DFT results

Zn2SnSiP4 (space group I-4), element: Si by r2SCAN, harmonic → single-axis r.m.s. atomic displacement √⟨u²⟩ of Si at T = 298 K (r2SCAN meta-GGA) 0.079 angstrom